1. Ti3IrSi4 (Pm): DFT (LDA) formation energy from the elements -0.72 eV atom⁻¹
2. WSiC₂ (P3m1): PET-OMat-S (machine-learned potential) (remark: without LO-TO splitting) highest Γ-point phonon frequency 834 cm-1